Q: What does r2SCAN give for 2H-tungsten ditelluride?
A: The bulk modulus is 28 GPa.

Task: estimate the r2SCAN result for the (100) surface of Ni8GeSi7 [P-1] (no spin).
Answer: surface energy 1.83 J/m²

Task: estimate the HSE06 result for Al4Ge3Sb4SiO24 [Pmm2].
Answer: theoretical energy band gap 4.14 eV

Task: estimate the r2SCAN result for ZrHf2N2 [R-3m].
Answer: formation enthalpy -1.61 eV per atom